Computed values

the reaction (CH3)2NNH2* → N(CH3)2* + NH2* on Mo(110); r2SCAN+rVV10//rev-vdW-DF2 (remark: not checked against measurements); reaction energy for separately adsorbed reactants and products -2.42 eV
Cu (111), bare, reaction Hf(OiPr)4 → C12H27HfO4* + H* (by C-H scission; Hf(OiPr)4 = tetraisopropoxohafnium) at a full inhibitor layer of acetylacetone (enol) (bound by Hacac → C5H7O2* + ½ H2; 2.7 per nm²), cell footprint 1.48 nm²; rev-vdW-DF2//r2SCAN+rVV10 (remark: not checked against measurements; a product has no bond to the surface, and might desorb; the inhibitors move aside, over an unknown barrier); energy change of reaction from isolated reactants to adsorbed products -1.29 eV
a-Si3N4 with an areal density of 4.3 per nm² for NH2 and 4.3 per nm² for NH, reaction GeH4 → GeH3* + H* (with the H going to the surface's N, opening one of the surface's Si-N bonds), cell footprint 1.16 nm²; HSE06-D3(BJ)//r2SCAN+rVV10 (remark: not checked against measurements; its edge-sharing tetrahedra may be unusually reactive; one patch of a glass that a learned potential made; the slab has a lower form); energy change of reaction from isolated reactants to adsorbed products -0.13 eV
surface reaction SiHCl3_ads → SiCl3_ads + H_ads on single-crystal Rh(211); rev-vdW-DF2 (remark: not checked against measurements); reaction energy for separately adsorbed reactants and products -1.77 eV
the reaction cyclo[CH(SiH)CHCHCHCH]* → (Cp)* + SiH* on Si-terminated C49-TiSi2(021) (axes a < c < b); RPBE//rev-vdW-DF2 (remark: not checked against measurements); reaction energy for separately adsorbed reactants and products 0.01 eV
OH-terminated α-cristobalite SiO2(101), 4.9 single SiOH/nm², reaction O-AlMe(OiPr)* → O-AlHMe* + Me2C=O (β-hydride elimination; following O-H* + AlMe2(OiPr) → O-AlMe(OiPr)* + CH4; the grafted Al is bonded to one O and one OH of the surface), cell cross-section 1.63 nm² parallel to the surface; RPBE//r2SCAN+rVV10 (remark: not checked against measurements); E_rxn to fully separated products 1.79 eV; reaction energy to the separated products at the best site found 1.65 eV; reaction energy with products still adsorbed 1.54 eV; desorption energy of the volatile product 0.25 eV
surface reaction CH2C(CH)O_ads → CH2C(C)O_ads + H_ads on single-crystal Ru(10-11); RPBE//rev-vdW-DF2 (remark: not checked against measurements); reaction energy for separately adsorbed reactants and products -0.38 eV
elementary step *WCl6 + *SiH3 → *WCl5 + *SiH3Cl on the W(110) surface; optB88-vdW//rev-vdW-DF2 (remark: this method puts whole depositions too far uphill); reaction energy for separately adsorbed reactants and products -2.92 eV
elementary step *Ti(NH2)Cl2 → *Ti(HCl)(NH)Cl on the N/Ti-terminated (100) surface of TiN; RPBE//rev-vdW-DF2 (remark: this method puts whole depositions too far uphill); reaction energy for separately adsorbed reactants and products 2.25 eV
amorphous HfO2 with 6.7 OH per nm², reaction [C4H9S]* + Hf(NEtMe)4 → NEtMe* + [C4H9S]Hf(NEtMe)3 (Hf(NEtMe)4 = tetrakis(ethylmethylamido)hafnium) at a full inhibitor layer of butanethiol (bound by BuSH + OH* → C4H9S* + H2O; 3.3 per nm²), less one molecule per cell,, 1.19 nm² cell; r2SCAN+rVV10 (remark: not checked against measurements; one patch of a glass that a learned potential made; the separated products may be too high); reaction energy including product desorption, relative to the separated reactants 1.35 eV
elementary step CH2C(CH2)NC* → CH2CCH2* + CN* on NiSi(111) with mixed Ni/Si termination; optB88-vdW//rev-vdW-DF2 (remark: not checked against measurements); reaction energy for separately adsorbed reactants and products -0.33 eV
the reaction cyclo[C(CC)CCHCHCH]* → CCHCHCHCCC* on Al/Ni-terminated NiAl(110); optB88-vdW//rev-vdW-DF2 (remark: not checked against measurements); reaction energy for separately adsorbed reactants and products 0.64 eV